compound  space group  method  mean density of states in a window of roughly ±0.4 eV centred on EF [states/eV per atom]
potarite (PdHg)  -  rSCAN  0.280
NbMn8Ru3 intermetallic  P3m1  r2SCAN  1.063